According to optB88-vdW, the Sr$_2$Ag$_2$Ga(100) surface (C2/c) (slab thickness = 10.0 Å) has an average DOS within approximately ±0.2 eV of the Fermi level of 0.650 states/eV per atom.
At the DFT-r2SCAN level, NiNbO4 (I41md) shows a net spin moment of 0.17 μB per atom.
According to r2SCAN+SOC, the Mg$_2$Ir$_3$Zn$_3$(010) surface (Amm2) (slab thickness = 5.9 Å) has an E$_{vac}$ − E$_F$ of 4.73 eV.
At the DFT-PBEsol level, the (101) surface of YbPb (P4/mmm) (8.3 Å film) shows a surface formation energy of 0.67 J m⁻².
According to DFT-r2SCAN, Ga$_3$N$_2$P (P31m) has a V/N of 14.1 Å3/atom.
At the DFT-PBEsol level, Sc5Bi4Se (I4/mmm) shows an E$_f$ of -0.90 eV atom⁻¹.
At the DFT-HSE06 level, a neutral Cs vacancy in Cs$_2$AgAs (Cmcm) (32-atom host supercell) shows a calculated width of the largest electronic gap close to E$_F$ of 1.505 eV, a calculated electronic gap between occupied and empty levels of 0.000 eV, a net spin magnetic moment per cell of 1 μB and a largest local magnetic moment (spin contribution) of 0.122 μB.
According to DFT-r2SCAN, Br substituting for S in YTlSSe (P63mc) (1 in 8) has a lattice parameter a of 4.097 Å, a length of lattice vector c of 15.59 Å, a mean distance between the dopant and its 3 nearest neighbours of 2.951 Å and a lattice volume change on a per-atom basis of 2.335 %.
According to PET-OMat-S (machine-learned potential), TiVMo$_2$N$_4$ (P$\bar{6}$m2) has a V/N of 9.6 Å3/atom.
According to DFT-r2SCAN, MgRh$_2$BiO$_6$ (R3) has a lattice parameter a of 5.400 Å and a length of lattice vector c of 13.57 Å.
According to rVV10, Ta$_3$WS$_6$Te$_2$ (P1) has an average DOS within approximately ±0.4 eV of the Fermi level of 0.532 states/eV per atom.
At the HISS level, a Ni atom occupying a Cu lattice site in Rh$_3$CuAl$_4$ (Pmmm) (1 out of 4) shows an average DOS within approximately ±0.4 eV of the Fermi level of 0.282 states/eV per atom.